Computed values

formula; case; theory; remark; Ir 4f7/2 binding energy (referenced to the Fermi level, calibrated to one measured line) [eV]; EB(Ir 4f7/2) − EB(substrate Ir 4f7/2) [eV]; Ir 4f7/2 initial-state shift vs. the substrate line [eV]; relaxation contribution to the Ir 4f7/2 chemical shift with respect to the substrate peak [eV]
adsorbate-free Ir(111); "surface Ir atom (bonded to 9 Ir, and to Cl and Si of the adsorbate; 0.1 Å above the adsorbate-free surface's top heavy atom) beside reacted Si2Cl6 (split into Cl2Si (on Ir), Cl3Si (on Ir) and Cl (on Ir)), surface concentration Γ = 0.98 nm⁻²"; r2SCAN ΔSCF on r2SCAN+rVV10 geometries; "its lab check passed, but had no case like this; other products may be lower"; 60.47; -0.34; -0.36; 0.02